Formula & Symmetry & Functional & Result \\
\hline
BaY & P-6m2 & HSEsol & density of states within about 0.2 eV of the Fermi energy 1.485 states/eV per atom; average v$_{F}$ 2.165 10⁵ m/s \\
CdHg2ZnS4 & I-42m & optB88-vdW & atomic volume 24 A^3/atom \\